Simulation summary

Mg8IrSn2 in Immm / DFT (r2SCAN) / field gradient Vzz (Sn) 3.35 ×10²¹ V/m² / field gradient's asymmetry (Sn) 0.96
CaYCuS3 in Pnma / DFT (r2SCAN) / field gradient Vzz (Cu) -1.18 ×10²¹ V/m² / field gradient's asymmetry (Cu) 0.39 / quadrupole coupling size (Cu) 6.28 MHz / highest NQR line (Cu) 3.22 MHz
RhPdZn2 in P4/mmm / DFT (r2SCAN) / field gradient Vzz (Zn) 1.95 ×10²¹ V/m² / field gradient's asymmetry (Zn) 0.78 / quadrupole coupling size (Zn) 5.76 MHz / highest NQR line (Zn) 1.58 MHz
CH3NH3C4H5O6 in P1 / r2SCAN+rVV10 / field gradient Vzz (N) 2.53 ×10²¹ V/m² / field gradient's asymmetry (N) 0.67 / quadrupole coupling size (N) 1.25 MHz / highest NQR line (N) 1.15 MHz